{"formula": "C8H24Cl2CuN4O8", "sg": "#2", "xc": "rVV10", "maximum local spin moment [Bohr magnetons]": 0.539}
{"formula": "YIr2Zn3", "sg": "P6/mmm", "xc": "DFT (LDA)", "density of electronic states g(E) within roughly 0.2 eV on either side of the Fermi level [states/eV per atom]": 0.922}
{"formula": "TaCo", "sg": "#221", "case": "-3% equibiaxial strain in (001)", "xc": "hybrid DFT (HSE06)", "remark": "not the ground state", "net magnetic moment μ [μB/atom]": 0.94}
{"formula": "NbFe2Ni5", "sg": "#139", "case": "at the lattice parameters of CrFe2Ni5", "xc": "DFT (r2SCAN)", "remark": "doubtful: it relaxed to a cell whose proportions differ from the given one's by over 8%", "incompressibility [GPa]": 224}
{"formula": "Cu4ZnCdSn2S8", "sg": "C2", "case": "-2% biaxial strain in the (001) plane", "xc": "hybrid DFT (HSE06)", "a [Å]": 7.616, "lattice parameter b [Å]": 10.82, "c-axis length [Å]": 7.914, "calculated density [g cm⁻³]": 4.715, "avg. NN distance rNN [Å]": 2.334, "smallest first-neighbour distance of tin [Å]": 2.392}
{"formula": "R-Nb2O5", "case": "under uniaxial strain of +2.4% in the [001] direction", "experimental value": "unstrained Nb2O5 (phase not stated): band gap = 3.4 eV (approximate)", "xc": "DFT-PBEsol", "calculated band gap Eg [eV]": 2.37}
{"formula": "Zn2Fe3Ge", "sg": "#166", "case": "at the lattice parameters of Mg2Fe3Ge", "xc": "PBEsol+DMFT", "calculated band gap Eg [eV]": 0.00}
{"formula": "FeIn3", "sg": "#136", "xc": "DFT (r2SCAN)", "heat of formation [eV atom⁻¹]": 0.14}